Computed values

O vacancy with extra NH, near the a-SiO2/a-InGaZnO4 interface, depth in a-InGaZnO4 = 0.7 Å, relative to interface 2 by r2SCAN (remark: one site in one model; shallow levels aren't counted) -> thermodynamically stable charge state with EF at the valence band maximum of amorphous InGaZnO4 2 e, q(EF = E_CBM), a-InGaZnO4 0.00 e